{"formula": "W8AlB3", "sg": "P422", "xc": "HSE06", "remark": "doubtful: the cell and its end members may not have kept one structure", "ΔE_mix vs. I4/mcm W2B and I4/mcm W2Al [meV/atom]": 46.17}